Calculated properties

amorphous In-Ga-O with In:Ga = 2:1, In atom (with a share of the trapped electrons; neighbours O at 2.11, 2.13, 2.24 and 2.34 Å; nearest metal Ga at 2.64 Å; 2.55 Å from the defect) at interstitial H (charge -1; as a hydroxyl; nearest metals In at 2.5 Å, Ga at 2.6 Å, In at 2.6 Å, In at 2.7 Å and In at 3.3 Å) / DFT (r2SCAN) (remark: such values missed their lab check, which had only other elements; a learned potential made the glass; metals trap two of the electrons, and in HSE06 such forms are almost never as stable as charge +1) / quadrupole coupling constant C_Q of ¹¹⁵In: -232 MHz / asymmetry ηQ of the quadrupole coupling tensor: 0.38
amorphous Ga2O3, O atom (neighbours Ga at 1.80 Å (which has 3 O), Ga at 1.83 Å (4 O), Ga at 2.17 Å (5 O); 2.6 Å from the defect) at an O vacancy holding two H (charge 0; as two H on metals; the missing O was bonded to 3 Ga; nearest metals Ga at 1.8 Å, Ga at 1.9 Å, Ga at 2.0 Å, Ga at 2.8 Å and Ga at 3.2 Å) / DFT (r2SCAN) (remark: not checked against measurements; a learned potential made the glass; with the core hole its sign may differ) / O 1s XPS binding energy shift (initial-state approximation) referenced to the mean of all O sites in the defect-free film: -0.17 eV / initial-state contribution to the O 1s binding energy shift, referenced to the same atom with no defect present: 0.35 eV
2H-tungsten diselenide in P6_3/mmc, O dopant on a Se site complexed with a P dopant on a Se site, 2H polytype, at the measured lattice, charge 0, C1 symmetry / hybrid DFT (HSE06) / ⟨d(O–W)⟩ over 3 W neighbors of the defect O: 2.056 Å / ⟨d(P–W)⟩ over 3 W neighbors of the defect P: 2.404 Å
cubic BAs in F-43m, Si on B's site next to Si on B's site, in its lowest form at each charge / DD-r²SCAN (remark: the pair may not be bound; not checked against measurements) / min eig(Pij), elastic dipole tensor, q = +2, EF − E_VBM = 0 (positive for expansion): 24.6 eV / P2 (principal elastic dipole components ordered P1 ≤ P2 ≤ P3, positive = expansive), q = +2, EF = E_VBM: 26.2 eV / largest principal value of the elastic dipole tensor in charge state +2 with the Fermi level at the VBM (positive for lattice expansion): 26.2 eV
Au (gold) in Fm-3m, solute Os atoms / RPBE on r²SCAN geometries (remark: the same calculation in r2SCAN missed its lab check on differences between solutes; a moment differs between the k-meshes; this route is in doubt) / equilibrium vacancy-mechanism diffusion activation energy Q, measured from its lowest-energy site: 1.69 eV
clean (10-10) facet of GaN, ordered monolayer of the phosphonic acid C6H6F9O3P (R-PO(OH)2 → RPO3H* + H*, R = 1H,1H,2H,2H-perfluorohexyl, H* on a surface anion), 2.03 molecules per nm², 1 per cell / r²SCAN+rVV10 on rev-vdW-DF2 geometries (remark: not checked against measurements; protons moved, so the layer isn't quite the equation's product) / grafting energy per molecule from the vapour onto the ungrafted surface (favourable when negative): -6.10 eV
gaseous GeMe(NH2)2, name: diamido(methyl)germanium / binary-encounter-Bethe (BEB) theory on G0W0 levels//ωB97X-D3(BJ) (remark: not checked against measurements) / total electron ionization cross section at 8 eV: 0.117 Å² / total electron ionization cross section at 10 eV: 0.462 Å² / total electron ionization cross section at 12 eV: 1.16 Å² / total electron ionization cross section at 15 eV: 2.63 Å² / total electron ionization cross section at 20 eV: 5.49 Å² / total electron ionization cross section at 30 eV: 9.42 Å²
2H-aluminum nitride, Be dopant on an Al site complexed with a Ca dopant on an Al site, in its lowest form at each charge / hybrid DFT (HSE06) (remark: not checked against measurements) / (−1/0) charge transition level above the VBM: 1.03 eV / pressure dependence of the (0/-1) level above EV, d(ET − EV)/dP: 7 meV/GPa / pressure dependence of the (0/-1) level depth below EC, d(EC − ET)/dP: 37 meV/GPa
an O vacancy near the interface of amorphous HfO2 on amorphous SiO2 (model 2), 1.2 Å into the amorphous SiO2 from interface 1, total charge 0, reaction: Si-Si + HF → Si-F + H-Si / DFT (r2SCAN) (remark: one path at one site in one model; an end point may not be fully relaxed; may include a change elsewhere in the stack; the reactants have a lower arrangement; the products have a lower arrangement; not checked against measurements) / EFS − EIS: -0.42 eV
Cl loss from adsorbed SiHCl3 to give SiHCl2* and Cl* on the Co/Si termination of CoSi(100) after preadsorption of 3.4 CO/nm², 1.17 nm² cell / RPBE//rev-vdW-DF2 (remark: only an estimate, as no saddle converged) / reverse Ea relative to isolated adsorbed products: 0.57 eV / transition-state energy relative to the gas-phase reactant: 0.06 eV
non-crystalline In–Ga–Zn oxide with [In]:[Ga]:[Zn] = 1:4:1, In atom (neighbours O at 2.07, 2.17, 2.27, 2.32 and 2.46 Å; H at 1.75 Å; nearest metal Ga at 2.98 Å; 1.75 Å from the defect) at interstitial H (charge -1; as H on metal; nearest metals In at 1.7 Å, Ga at 2.6 Å, In at 2.7 Å, Ga at 2.8 Å and Zn at 2.8 Å) / LAK on r²SCAN geometries (remark: such values missed their lab check, which had only other elements; a learned potential made the glass; usually not the lowest form at this charge) / quadrupole coupling constant C_Q of ¹¹⁵In: -280 MHz / asymmetry ηQ of the quadrupole coupling tensor: 0.86
As2Se3 with an amorphous structure, one CO2 molecule, at one cell's bottleneck, in a ring of 9 As and 8 Se atoms, centred 2.72 Å from the nearest atom of the undisturbed glass, closest contact O to As 2.80 Å / transition-state theory on r²SCAN+rVV10 (remark: not checked against measurements; a learned potential made the glass; a lower path may be missing; uncertain by an order of magnitude or more; a real film may be far more permeable) / cell-specific log10 permeability (mol/(m s Pa), dilute gas, T = 25 °C): -29.3 / cell-specific log10 permeability (mol/(m s Pa), dilute gas, T = 200 °C): -24.3 / cell-specific log10 permeability (mol/(m s Pa), dilute gas, T = 400 °C): -21.6
CO on amorphous Si3N4 (4.3 F and 4.3 NH per nm²), coverage 0.86 per nm², reacted: its C on 1 N and 1 Si, inserted into a surface bond, and in the surface 1 Si-N bond opened / HSE06-D3//r²SCAN+rVV10 (remark: not checked against measurements; one small patch, and a learned potential made the glass; the surface is metastable, as it has a lower form; other products may be lower) / reactive chemisorption energy, gas-phase reference (negative = exothermic): -0.58 eV
monoclinic ZrO2 in P21/c, Nb on Zr's site next to Y on Zr's site, charge +1, spin 1/2, about C1 symmetry, nucleus: Y with 7 O at 2.18 to 2.36 Å, part of the defect, 2.36 Å from the atom with the most spin / hybrid DFT (HSE06) / Voronoi spin population of the atom: -0.005 electrons / spin-up minus spin-down s occupation in the atom's PAW sphere: -0.001 electrons / Np↑ − Np↓ in the atom's PAW sphere: -0.003 electrons / atomic d spin population ρd (PAW sphere): -0.006 electrons
α-cristobalite SiO2(101) terminated by 4.9 non-geminal single silanol groups per nm², reaction O-As(OEt)2* + Sb(SiMe3)3 → O-As(OEt)(Sb(SiMe3)2)* + SiMe3(OEt) (ligand swap with a co-reactant; following O-H* + As(OEt)3 → O-As(OEt)2* + EtOH; the grafted As is bonded to one O of the surface), 1.63 nm² cell / r²SCAN+rVV10 / change in activation energy on including ZPE, with the adsorbed state as the initial state: -0.03 eV / ΔZPE of the transition state relative to the separated reactants: -0.02 eV / zero-point vibrational contribution to ΔE_ads in the pre-reaction state: 0.00 eV / zero-point energy correction to the reaction energy from the separated reactants to the separated products: 0.01 eV
Ta2C (tantalum hemicarbide) in P-3m1, interstitial F diffusion, in the fastest direction, within the (001) plane, under 1 bar of F2, as if the solution stayed dilute and no compound formed / r²SCAN+rVV10 + harmonic transition-state theory on rescaled r²SCAN geometries and vibrations (remark: not checked against measurements; one saddle of the network is mostly a move of host atoms, with an assumed prefactor; beyond the dilute limit, so only a formal value) / log10 P (permeability in atoms/m/s, T = 100 °C): 7.0 / log10 P (permeability in atoms/m/s, T = 400 °C): 11.7 / log10 P (permeability in atoms/m/s, T = 800 °C): 14.0